non-crystalline TiO2-BaO (molar ratio 82:18) | r2SCAN+rVV10 (remark: a learned potential made the glass; this method failed its lab check; its conductivities tend to be low) | Allen-Feldman thermal conductivity at 300 K 0.922 W/(m K) | thermal diffusivity at 300 K 0.385 mm²/s